Simulation summary

Within DFT-PBE, Na2TaNbO6 in P4/m is found to have a G_VRH of 107.2 GPa and a Young's modulus E in the Hill approximation of 254.1 GPa.